SiH2OCH3 adsorbed on Si-terminated NbSi2(10-12)
functional: rev-vdW-DF2
remark: the surface itself rearranges
intra-adsorbate O–Si bond length: 1.86 angstrom
max. Si-H bond length (adsorbate): 1.63 angstrom